Calculated properties

An O atom (bonded to O and 3 Zr of the surface) of adsorbed atomic O on hydroxylated monoclinic ZrO2(-111), with 4.5 bridging OH per nm² (coverage 0.75 per nm²) was studied in r²SCAN+rVV10 (remark: a bond of the surface opens), where its distance from O to the surface O atom it is bonded to equals 1.48 Å, its shortest O–Zr_surf bond distance equals 2.19 Å, its maximum bond length r<sub>max</sub>(O–Zr_surf) equals 2.29 Å and its z coordinate relative to the highest non-hydrogen atom of the slab without adsorbate equals -1.7 Å.
An O atom (in C5H15N2O3Sn; bonded to O and Sn) of the adsorbed product of the step O-SnMe(NMe2)2* + O3 → O-Sn(NMe2)2(OOOMe)* (earlier: SnMe(NMe2)3 binds at O-H and loses NMe2 as HNMe2) on α-cristobalite SiO<sub>2</sub>(101) with 4.9 Q³ silanols/nm² (adsorbed at a surface density of 0.61 × 10¹⁴ per cm²) was studied in r²SCAN+rVV10 (remark: the product may have lower forms), where its bond length d(O-O) equals 1.44 Å, its O–Sn bond length equals 2.03 Å and its z coordinate relative to the highest non-hydrogen atom of the slab without adsorbate equals 2.8 Å.